Relaxed structures from a DFT study of these cases:
- an As dangling bond (backed by two Ga and one In) with O in place of the As near the interface of Al2O3 on In0.5Ga0.5As(110)
- an As dangling bond (backed by two Ga and one In) near the interface of Al2O3 on In0.5Ga0.5As(110)

They can include metastable forms and reference structures, such as a clean host or a free molecule. Learned potentials proposed many of the starting structures, and made any amorphous part.

A periodic cell (Al60As54Ga30H4In24O90), relaxed in r2SCAN:
262
Lattice="11.849 0 0 0 12.4576 0 0.4713 -0.3127 30.4117" pbc="T T T"
As 1.765 8.299 0.048
As 7.394 8.307 0.184
Ga 3.147 10.304 0.2
Ga 3.392 2.406 0.35
As 7.795 4.157 0.441
Ga 3.259 6.309 0.392
Ga 9.075 1.925 0.667
Ga 8.898 6.476 0.658
Ga 8.993 10.041 0.739
As 7.769 12.296 0.784
In 0.455 0.04 2.08
H 8.594 12.315 2.056
In 0.406 4.202 2.197
In 0.384 8.301 2.294
As 4.465 10.349 2.369
As 10.661 2.092 2.495
As 4.583 2.197 2.505
As 10.555 6.249 2.456
As 4.528 6.25 2.543
In 6.12 8.316 2.47
As 10.645 10.39 2.5
In 6.203 4.246 2.554
In 5.926 -0.003 2.673
As 1.825 0.016 4.383
Ga 3.152 2.132 4.542
As 1.781 4.191 4.482
As 1.822 8.282 4.505
As 7.792 8.335 4.508
Ga 3.153 10.371 4.482
As 7.731 0.017 4.609
Ga 9.165 2.071 4.566
As 7.827 4.173 4.587
Ga 3.212 6.226 4.599
Ga 9.183 6.262 4.561
Ga 9.165 10.419 4.565
In 0.248 0.011 6.525
As 4.527 2.088 6.634
In 6.169 4.146 6.649
In 0.215 4.159 6.596
In 0.223 8.313 6.592
In 6.172 8.316 6.6
As 4.543 10.382 6.56
As 10.485 10.401 6.644
In 6.136 0.011 6.703
As 10.481 2.069 6.656
As 4.569 6.228 6.659
As 10.476 6.24 6.668
Ga 3.177 10.375 8.647
As 1.803 -0.004 8.656
Ga 3.16 2.084 8.731
Ga 9.103 2.067 8.746
As 1.788 4.154 8.71
Ga 3.17 6.226 8.712
Ga 9.097 6.226 8.749
As 1.799 8.303 8.69
As 7.735 8.305 8.715
Ga 9.098 10.39 8.719
As 7.722 0.002 8.782
As 7.733 4.139 8.755
As 4.538 10.366 10.713
In 0.206 -0.011 10.77
As 4.49 2.065 10.849
As 10.442 2.063 10.836
In 0.206 4.131 10.826
In 6.118 4.126 10.839
As 4.522 6.205 10.781
As 10.447 6.21 10.844
In 0.2 8.298 10.794
In 6.122 8.279 10.796
As 10.432 10.373 10.795
In 6.103 0.007 10.865
Ga 3.158 6.203 12.843
Ga 3.205 10.355 12.792
Ga 8.981 10.382 12.824
As 1.793 -0.058 12.874
Ga 9.046 2.057 12.921
As 1.801 4.123 12.924
Ga 9.059 6.205 12.929
As 1.802 8.289 12.869
As 7.669 8.26 12.917
As 7.647 0.017 12.977
Ga 3.153 2.033 12.976
As 7.667 4.136 12.964
In 11.894 -0.096 14.849
As 4.618 10.416 14.81
In 12.003 8.354 14.933
As 10.296 10.305 14.865
As 10.482 2.064 14.955
In 12.07 4.122 15.024
As 4.412 6.18 14.967
As 10.463 6.205 15.003
In 6.039 8.235 15.006
As 4.47 2.011 15.14
In 6.032 4.094 15.062
In 6.27 0.015 15.274
Ga 2.652 6.454 16.707
Ga 3.114 10.352 16.721
As 1.639 -0.095 16.92
Ga 8.909 10.266 16.927
Ga 2.809 2.03 17.037
As 7.902 3.87 16.964
Ga 9.002 6.056 17.005
As 1.47 8.527 17.134
As 7.538 8.083 17.192
Ga 9.55 1.82 17.267
As 1.499 4.264 17.332
As 7.805 -0.011 17.441
H 4.106 10.506 17.943
H 7.092 4.016 18.233
O 10.258 9.942 18.336
O 3.577 6.593 18.383
O 10.794 2.779 18.459
O 9.926 5.513 18.903
O 3.358 1.412 18.954
O 10.408 0.439 19.096
Al 11.292 4.398 19.119
O 4.949 4.017 19.233
Al 2.052 0.102 19.309
Al 10.902 11.298 19.261
Al 3.742 5.229 19.459
Al 3.793 7.79 19.654
Al 6.953 8.394 19.685
O 5.085 8.982 19.663
O 0.725 11.135 19.737
Al 9.648 9.051 19.764
O 7.956 9.827 19.751
O 8.662 7.606 19.926
Al 11.117 1.776 19.988
Al 3.966 2.629 20.067
O 6.183 11.539 20.167
O 1.054 1.307 20.312
O 2.722 4.029 20.288
Al 8.924 5.969 20.293
O 3.128 11.216 20.276
O 2.216 8.31 20.396
Al 4.781 10.57 20.424
O 5.857 2.238 20.513
Al 6.171 3.952 20.525
O 0.663 5.642 20.471
O 7.277 5.32 20.625
O 4.433 6.441 20.618
Al 1.801 10.057 20.557
O 11.201 8.481 20.704
O 10.89 3.549 20.753
O 9.986 10.689 20.814
Al 8.006 11.152 20.832
Al 6.221 0.626 20.913
Al 0.711 7.337 20.946
O 7.966 0.476 21.187
O 6.605 7.888 21.476
Al 1.614 4.55 21.561
O 10.612 1.145 21.737
Al 5.835 6.263 21.722
O 3.469 2.106 21.762
Al 1.78 1.716 21.857
O 9.778 5.879 21.901
Al 11.092 9.895 22.018
O 5.372 4.431 22.05
O 5.138 0.368 22.228
O 1.1 9.919 22.18
O 4.904 10.159 22.205
Al 8.956 1.365 22.28
Al 10.187 4.151 22.266
O 7.653 10.437 22.473
O 1.055 3.134 22.573
O 8.712 3.113 22.632
Al 6.356 9.193 22.634
O 2.553 5.355 22.816
O 0.501 7.036 22.757
O 1.343 0.419 23.012
Al 10.557 7.096 23.042
Al 11.395 0.361 23.11
Al 4.688 1.956 23.129
O 10.34 8.823 23.224
O 5.112 6.531 23.297
O 10.944 11.183 23.349
Al 4.689 11.564 23.394
Al 4.243 4.937 23.508
Al 1.87 9.598 23.741
O 8.864 0.384 23.757
O 6.446 1.98 23.83
O 11.069 4.338 23.767
O 2.806 8.126 23.891
Al 1.879 6.56 23.976
Al 7.894 11.321 24.021
Al 7.577 3.328 24.111
O 3.135 10.811 24.186
O 3.994 0.711 24.332
O 4.176 3.323 24.257
O 6.012 8.71 24.283
O 11.102 1.5 24.422
Al 0.406 2.937 24.377
O 6.198 11.686 24.361
Al 4.424 7.602 24.521
Al 2.231 0.491 24.571
Al 10.642 9.974 24.649
O 6.886 4.75 24.7
O 10.029 6.659 24.655
O 1.93 2.145 25.046
O 3.506 5.995 25
O 0.619 9.621 24.958
O 8.764 10.173 25.016
Al 6.214 0.818 25.221
Al 9.459 1.231 25.283
Al 11.141 5.28 25.311
O 8.736 2.871 25.39
O 0.804 6.353 25.433
Al 3.609 2.506 25.856
O 11.994 3.797 25.924
O 7.793 0.4 26
Al 6.452 8.47 25.993
Al 3.16 10.874 26.01
O 7.416 6.972 26.143
O 1.866 12.077 26.062
Al 9.169 6.986 26.177
Al 6.754 5.261 26.346
O 4.721 8.175 26.278
O 5.384 1.883 26.363
O 10.689 10.314 26.412
O 4.682 11.301 26.557
Al 3.682 5.516 26.706
O 2.906 3.929 26.799
O 10.059 5.583 26.787
Al 0.568 9.947 26.833
Al 8.904 10.055 26.839
O 2.405 9.6 26.946
O 9.991 1.396 26.951
O 7.035 9.769 27.034
O 5.28 5.38 27.144
Al 8.87 3.004 27.204
Al 1.089 6.783 27.178
Al 1.248 3.646 27.323
O 9.364 8.331 27.297
O 3.279 1.276 27.42
O 7.602 4.241 27.55
O 2.806 6.87 27.486
O 12.048 8.24 27.599
Al 3.601 8.479 27.695
Al 7.863 0.28 27.782
Al 1.737 0.387 27.817
Al 5.659 10.645 27.816
O 0.823 1.985 27.901
Al 4.957 1.175 27.96
O 0.619 5.246 27.981
O 8.999 11.414 28.04
O 12.279 11.466 28.015
O 6.197 -0.179 28.329
Al 10.993 1.841 28.296
O 7.892 1.935 28.315
O 10.272 3.473 28.378
Al 10.742 5.168 28.368
Al 10.578 8.221 28.629
O 4.616 9.537 28.754
Al 10.669 11.463 28.805
Al 6.845 3.264 28.944
O 5.305 2.394 29.22
O 10.446 6.58 29.359
O 10.65 0.679 29.547
O 10.561 9.784 29.48
H 4.886 6.027 29.737
As 2.65 -0.134 30.256
As 2.328 3.95 30.403
